Yb3GeO (space group Pnma), (010) surface by r2SCAN+rVV10 → E_vac − EF 2.82 eV
AcAlSi (space group P-6m2), (11-22) surface by DFT (r2SCAN) → E_vac − EF 3.37 eV
LuLaAs (space group #139), (001) facet by r2SCAN+rVV10 → E_vac − EF 2.89 eV
Hf2CS2 (space group R-3m), (0001) surface by DFT (r2SCAN) → E_vac − EF 6.26 eV
Pt2TiSn (space group Fm-3m), (111) surface by r2SCAN+rVV10 → E_vac − EF 4.75 eV
Pd3K2Ge (space group #166), (10-11) facet by DFT (r2SCAN) → E_vac − EF 1.99 eV
Au3Zn3Ga4 (space group Im-3m), (110) surface by r2SCAN+rVV10 → E_vac − EF 4.36 eV
CuRaN (space group #63), (100) facet by r2SCAN+rVV10 → E_vac − EF 2.50 eV